## Rb5Au2OCl (space group Immm)
r2SCAN+rVV10 results
abs(CQ) for Cl: 3.04 MHz
highest nuclear quadrupole resonance frequency of chlorine: 1.53 MHz

## KSe2Br4 (space group P1)
r2SCAN+rVV10 results
hole mass mh at 12 degrees from [101]: 5.0 m_0
hole mass mh at 6 degrees from [10−1]: 6.5 m_0
mh* (6° from b*): 22 m_0

## YCo2NiB (space group P4/mmm)
r²SCAN results
2p-projected electron count per B site in the occupied bands: 2.9
occupied B 2p band centre relative to EF: -4.14 eV

## C7H14ClNO6 (space group P-1)
r2SCAN+rVV10 shifted to the HSE06 gap results
refractive index n at 41° from [100] (λ = 589 nm): 1.54
RI at 589 nm (vibration direction 46° from b): 1.62
RI at 589 nm (vibration direction 51° from b): 1.64

## CrSbS4 (space group C2/m)
r2SCAN+rVV10 results
stiffness matrix element C46: -6.2 GPa

## Fr3Am(PO4)2 (space group P-3m1)
r2SCAN shifted to the HSE06 gap results
long-wavelength refractive index: 1.68
high-frequency dielectric constant ε∞: 2.82
refractive index n (λ = 589 nm): 1.69
Δn(λ → ∞): 0.024
Δn at 589 nm: 0.025
Abbe value: 68

## WO2 (space group Fm-3m)
r2SCAN+U results
modulus of rigidity (G): 189 GPa
elastic modulus: 471 GPa
ν: 0.24
density ρ: 11.8 g/cm^3
bulk modulus: 306 GPa
elastic anisotropy index Aᵁ: 0.23
measured: WO2 (δ, P21/c): density 10.82 g/cm³ (theoretical (X-ray) density)

## Zr2CSe (space group R3m)
r²SCAN results
L* value: 69
colour parameter a*: 1
b* coordinate in CIELAB colour space: 7
C*: 7

## TlFeMo2O8 (space group Pnma)
r2SCAN+U results
modulus of rigidity (G): 21.2 GPa
elastic modulus: 51.0 GPa
ν: 0.20
density ρ: 5.10 g/cm^3
bulk modulus: 24.5 GPa
elastic anisotropy index Aᵁ: 1.9

## Ag4IBrCl2 (space group I-4)
r2SCAN+rVV10 results
average volume per atom: 28.9 Å³/atom

## Na2OsO5 (space group Cc)
r²SCAN results
modulus of rigidity (G): 13.6 GPa
elastic modulus: 35.9 GPa
ν: 0.32
density ρ: 4.70 g/cm^3
bulk modulus: 30.2 GPa
elastic anisotropy index Aᵁ: 1.5

## Fr2Cu2VTe4 (space group C222)
r2SCAN+rVV10 results
theoretical Eg: 0.00 eV

## Ni3In2Sn (space group P6/mmm)
r²SCAN results
electric field gradient (EFG) Vzz at nickel nuclei: -3.88 ×10²¹ V/m²
asymmetry parameter η of the Ni EFG tensor: 0.07
abs(CQ) for Ni: 15.2 MHz
highest nuclear quadrupole resonance frequency of nickel: 7.60 MHz
electric field gradient (EFG) Vzz at indium nuclei: -16.7 ×10²¹ V/m²
asymmetry parameter η of the In EFG tensor: 0.00

## Rh2PtIn (space group I4/mmm)
r²SCAN results
5p-projected electron count per In site in the occupied bands: 2.1
occupied In 5p band centre relative to EF: -4.02 eV

## NaCaSiO3(OH) (space group P2_1)
r²SCAN results
stiffness matrix element C11: 129 GPa
stiffness matrix element C12: 67.7 GPa
stiffness matrix element C13: 59.7 GPa
stiffness matrix element C22: 153 GPa
stiffness matrix element C23: 54.2 GPa
stiffness matrix element C33: 150 GPa

## Rb3LiMn2Cl9 (space group P-3m1)
HSE06 results
magnitude of the largest Mn magnetic moment within atomic spheres: 4.19 Bohr magnetons